DFT results

* Nb5VN6 [P-62m]: GGA-PBEsol formation energy -1.29 eV/atom
* HfTlS2Cl [P21/m]: HSE06 hybrid DFT formation energy -1.48 eV/atom